First-principles data

When a Bi vacancy defect (Vac$_{\mathrm{Bi}}$) in Sr$_{2}$BiScO$_{6}$ (space group P2$_{1}$/c, #14) is calculated with r²SCAN with HSE06 band edges, the 300 K emission peak width (FWHM) for capture of a CBM electron by the 0 charge state is 0.57 eV.
When a N-on-Al antisite (N$_{\mathrm{Al}}$) in ordered Ga$_{0.125}$Al$_{0.875}$N (space group Cm, #8) (site 4b at 0.25 0.25 0.5) is calculated with r²SCAN with HSE06 band edges (remark: further charges may be stable), the transition level ε(−/3−) measured from the VBM is 3.93 eV and the transition level ε(−/3−) measured down from the CBM is 1.30 eV.
When the (111) surface plane of Fe$_{2}$NiGa inverse Heusler alloy (outermost layer a half layer of Fe, subsurface Ga) is calculated with r²SCAN, the work function Φ is 4.16 eV.
We ran r²SCAN+rVV10 on the (110) surface of Ag2AlAsSe4 (space group I-4) (ending in Se over AgAs and, on the other side, ending in AgAlSe2 over Se) and found that its average surface energy is 0.26 J/m^2 and its directionally averaged mean tensile surface stress f is 1.0 N/m.
When interstitial O in Ba3Ti2O7 (space group Fmm2) is calculated with r²SCAN with HSE06 band edges, the E$_{ZPL}$ (hole capture, initial charge -2) is 2.03 eV, the lattice reorganization energy λ (h⁺ capture, initial q = -2) is 0.81 eV, the mean energy of the phonons coupled to hole capture by a centre of charge -2 is 42 meV, the Huang–Rhys factor (lower bound) for hole capture in the -2 charge state is 19.2, the ΔE$_{b}$ (classical, nonradiative hole capture, q = -2) is 0.46 eV and the luminescence peak if a centre of charge -2 captures a hole radiatively is 1.22 eV.
We ran r²SCAN on the (01$\bar{1}$2) surface plane of K$_{3}$Mn$_{2}$O$_{8}$ (space group R$\bar{3}$m, #166) (outermost layer O, subsurface K) and found that its outward displacement of the outermost O atoms relative to the slab centre is 0.15 Å.
We ran r²SCAN with HSE06 band edges on Ti in an interstitial position (Ti$_{\mathrm{i}}$) in GaN (in the growth that favours it most) (remark: further charges may be stable) and found that its ΔE$_{f}$(q = +2) with the Fermi energy at the VBM is 3.29 eV and its ΔE$_{f}$(q = +1) with the Fermi energy at the VBM is 6.32 eV.
We ran r²SCAN+rVV10 on the (100) surface plane of BaAgAuBi$_{2}$ (space group P2$_{1}$/m, #11) (outermost layer Bi, subsurface AgBi) and found that its outward displacement of the outermost Bi atoms relative to the slab centre is 0.23 Å.
We ran r²SCAN with HSE06 band edges on Dy replacing Zr (Dy$_{\mathrm{Zr}}$) in Zr$_{2}$N$_{2}$Se (space group P6$_{3}$/mmc, #194) (in the growth that favours it most) and found that its ΔE$_{f}$(q = 0) with the Fermi energy at the VBM is 1.22 eV and its ΔE$_{f}$(q = -1) with the Fermi energy at the VBM is 1.24 eV.
When a dilute Mn dopant in ScV$_{2}$Al$_{20}$ (space group Fd$\bar{3}$m, #227) is calculated with r²SCAN (remark: it replaces Al), the enthalpy of solution at saturation is 0.31 eV, the misfit volume ΔV is -2.1 Å³ per solute atom and the solute magnetic moment is 3.8 Bohr magnetons.
We ran r²SCAN with HSE06 band edges on an Al vacancy defect (Vac$_{\mathrm{Al}}$) in ordered In$_{0.5}$Al$_{0.5}$P (space group I$\bar{4}$2d, #122) and found that its transition level ε(3+/+) measured from the VBM is 0.47 eV, its transition level ε(3+/+) measured down from the CBM is 1.89 eV, its transition level ε(2−/3−) measured from the VBM is 1.60 eV and its transition level ε(2−/3−) measured down from the CBM is 0.75 eV.
We ran r²SCAN on the (101) surface plane of LaAg$_{2}$ (space group Imma, #74) (outermost layer 2 Ag, subsurface La) and found that its E$_{surf}$ is 1.06 J/m^2.